DFT results

freestanding (111)-oriented HfO2 thin film 6 cation layers thick, cut from the ferroelectric orthorhombic Pca2_1 phase, polar axis c, with 1 × (OH⁻ added on the positive face and H⁺ added on the negative face), doped with 1 Al for Hf and 1 interstitial H per 45 Å² cell, dopants in the outermost cation layer at the polarization's positive face by r2SCAN+rVV10 (remark: this method missed its lab check) => segregation energy relative to the film center (negative = favorable) -1.446 eV per Al
the gas-phase oxidative addition Co(CH2CHCH2)(CO)2 + CH4 → CoH(CH2CHCH2)(CH3)(CO)2 by PW6B95-D3(BJ)//ωB97X-D3(BJ) (remark: the same calculation in ωB97M-V missed its lab check on transition metals' reaction enthalpies; a species has a lower, rearranged form; the path may end in a higher isomer of the product) => heat of reaction ΔH at 298 K 123.2 kJ/mol
α-quartz SiO2(0001) with 9.7 geminal silanol groups per nm², reaction O-H* + SiH3(NiPr2) → O-SiH3* + HNiPr2 (first ligand exchange), surface cell area 1.44 nm² by rev-vdW-DF2//r2SCAN+rVV10 (remark: r2SCAN+rVV10 missed its lab check on barriers; the saddle covers only part of the step) => energy barrier measured from the adsorbed state 0.16 eV, ΔE‡ measured from the infinitely separated reactants -0.45 eV, backward barrier from the adsorbed products 0.32 eV, max(E_j − E_i) over all states i and later states j of the reaction path, including the desorbed state 0.23 eV
(110) surface of ZnF2 with one extra ZnF2 unit, reaction Zn(HCOO)2* → Zn(HCOO)2(g) at the added Zn atom (originally bonded to 5 F), surface unit cell of 1.65 nm² by HSE06-D3(BJ)//r2SCAN+rVV10 (remark: not checked against measurements) => desorption energy of the volatile etch product 2.75 eV
Si dangling-bond centre with three Si neighbours near the interface of SiO2 and Si0.75Ge0.25(001) strained to Si, 0.8 Å into the Si0.75Ge0.25 from interface 2, total charge 0, reaction: Si• + HF → Si-F + H by RPBE (remark: one path at one site in one model; not checked against measurements) => total-energy change from separated reactants to separated products 0.73 eV
reaction Ir(EtCp)(cod)* → Ir(cod)* + (EtCp)* on Ir(111) precovered with 5.6 CO per nm², 1.61 nm² cell, cod: 1,5-cyclooctadiene by optB88-vdW//rev-vdW-DF2 (remark: the same calculation in rev-vdW-DF2 missed its lab check on clean surfaces' barriers; the barrier may be too high, as the path starts above the reactants' lowest state; any barrier to entering the layer is left out; DFT didn't follow the whole path) => E_TS relative to the gas-phase reactant -0.29 eV
amorphous In-Zn oxide (In:Zn = 2:1), In atom (bonded to 4 O; 3.82 Å from the defect) at an O vacancy with one H 2.7 Å away (charge -1; as H on metal; the missing O was bonded to 3 In and 1 Zn; the metals nearest to the vacant site are In at 1.5 Å, In at 2.1 Å, Zn at 2.2 Å, In at 2.4 Å and In at 3.7 Å) by HSE06 on r2SCAN geometries (remark: such values missed their lab check, which had only other elements; a learned potential made the glass; it may ionize in a larger cell; metals trap two of the electrons, and in HSE06 such forms are almost never as stable as charge +1; the sign means little, as η is near 1) => ¹¹⁵In quadrupolar coupling constant C_Q -262 MHz
amorphous oxide with a metal composition of In:Ga:Zn = 3:1:2, O atom (bonded to 3 In and 1 Zn; 3.00 Å from the defect) at interstitial H (charge +1; as a hydroxyl; nearest metals In at 2.5 Å, Ga at 2.5 Å, In at 2.6 Å, In at 2.7 Å and Zn at 2.8 Å) by LAK on r2SCAN geometries (remark: such values missed their lab check; a learned potential made the glass) => C_Q (e²qQ/h) of ¹⁷O -2.35 MHz
fluorinated α-Al2O3(1-102), with 8.2 terminal F and 8.2 bridging F per nm², etch step *AlF3 + *O + HF(g) + HF(g) → *AlF3-F + *O-H + HF(g), where F is shared with Al (HF splitting its H-F bond over AlF3 and O, with a second HF as the proton's relay), surface unit cell of 1.22 nm² by r2SCAN+rVV10 (remark: the surface is metastable, as it has a lower form) => zero-point vibrational energy correction to the overall reaction energy, separated reactants to separated products 0.15 eV
OSG (SiCOH) with one methyl group per Si atom (modeled as Si22C22O33H66), reaction Si-O + H2S → Si-SH + H-O of one molecule with one Si-O bond, TS, one typical site with d(Si–O) = 1.61 Å and ∠Si–O–Si = 149° before reaction, attacked Si bound to 3 O + 1 C, leaving O to 2 Si by r2SCAN+rVV10 (remark: the glass is a bond-switching model; a higher saddle may lie on the way) => QTAIM charge of the attacked Si center 2.99 e, Bader charge of the leaving oxygen -1.50 e, q_Bader(S of the molecule) -0.58 e, q_Bader(transferred H) 0.65 e
bulk solid CdF2 (Fm-3m), etch reaction CdF2(s) + 2 HI(g) → CdI2(g) + 2 HF(g) by ωB97M-V//r2SCAN+rVV10 (remark: only r2SCAN+rVV10 has a lab check's verdict) => energy change of the overall reaction per etched atom 0.63 eV
a-InGaO (In:Ga = 1:5), O atom (bonded to 3 Ga; 3.32 Å from the defect) at interstitial H (charge -1; as a hydroxyl; nearest metals Ga at 2.4 Å, Ga at 2.5 Å, Ga at 2.5 Å, Ga at 2.7 Å and Ga at 2.8 Å) by LAK on r2SCAN geometries (remark: such values missed their lab check; a learned potential made the glass; metals trap two of the electrons, and in HSE06 such forms are almost never as stable as charge +1) => C_Q (e²qQ/h) of ¹⁷O 4.66 MHz
aqueous oxidation of the Si-Si bond of SiH2(NH2)-SiH3 (a cluster model of silicon-rich nitride) by peracetic acid, microsolvated by 3 additional H2O, c(etchant) = 1 mol/L, oxidation in multiple steps by ωB97M-V/SMD//B3LYP-D4 (remark: this method missed its lab check; the change with temperature is unreliable; probably overstates the barrier, as another protonated group would leave first) => Gibbs energy of activation at 80 °C taken as the largest increase from the reactants or any preceding minimum 45.2 kJ/mol, lg(k/s⁻¹) per bond from Eyring theory at 80 °C and c(etchant) = 1 mol/L 6.2
MgSiO3 (amorphous), one N2 molecule, min.-energy site, 1 cell, d(center–nearest atom) = 2.58 Å in pristine glass, min. contact d(N···Mg) = 2.44 Å by PBE0-D3(BJ) on r2SCAN+rVV10 geometries (remark: not checked against measurements; a learned potential made the glass) => binding energy of the dissolved species in the host (free gas as zero, negative if bound) -0.23 eV
single Cu adatom on the Al_0.75Pd_0.25 top layer of Al(111) by transition-state theory on r2SCAN+rVV10 (remark: not checked against measurements; the adatom is metastable, as it's lower once it enters or rearranges the surface; the adatom is partly embedded, or the surface buckles under it; probably depends on the cell's size; the added element's arrangement is assumed) => Γ_hop per path in the easiest direction at 25 °C 31000 s⁻¹, Γ_hop per path in the easiest direction at 100 °C 1.4e+06 s⁻¹, Γ_hop per path in the easiest direction at 250 °C 1e+08 s⁻¹, Γ_hop per path in the easiest direction at 400 °C 1.1e+09 s⁻¹
second transition state in the aqueous cleavage of the Si-O bond of Si(NH2)(OH)2-OSiH3 (a cluster model of silicon oxynitride) by HF with H3PO4, 3 further explicit waters, etchant at 1 mol/L, its parts already together, associative path; at this point: Si-O breaks and 2 H transfers by B3LYP-D4/C-PCM => Si-O bond distance (bond to the leaving group) 2.323 Å, absolute value of the imaginary frequency 140 cm^-1